Computed values

Compound, Symmetry, Functional, Theoretical band gap [eV]
GdAg₂O₄, C2/c, HSE06 hybrid DFT, 1.64